Computed values

Q: What does PBEsol ΔSCF on r2SCAN+rVV10 geometries give for a surface Ti atom (bonded to 5 N, and to C of the adsorbate; level with the adsorbate-free surface's top heavy atom) beside intact adsorbed MeCHO on TiN(100) (clean surface) (0.86 nm⁻² coverage) (remark: its lab check passed, but had no case like this; its calibration, in a metal, may not carry over)?
A: The EB(Ti 2p3/2) (EF = 0, calibrated to one experimental line) is 454.88 eV.